{"formula": "h-BN", "sg": "P63/mmc", "case": "C on N's site", "xc": "r²SCAN+rVV10", "remark": "this charge state isn't settled", "carbon Bader net charge at a total defect charge of +1 [e]": -2.00}
{"formula": "Al7BN8", "sg": "Cm", "case": "C_i defect, ordered alloy", "xc": "DFT-r2SCAN", "carbon Bader net charge at a total defect charge of +4 [e]": 1.17, "carbon Bader net charge at a total defect charge of +2 [e]": 0.62, "carbon Bader net charge at a total defect charge of 0 [e]": -0.62, "carbon Bader net charge at a total defect charge of -1 [e]": -1.26, "carbon Bader net charge at a total defect charge of -2 [e]": -1.80}
{"formula": "molybdenite (MoS2)", "sg": "P6_3/mmc", "case": "C_i defect", "xc": "r²SCAN+rVV10", "remark": "this charge state isn't settled", "carbon Bader net charge at a total defect charge of 0 [e]": -1.02}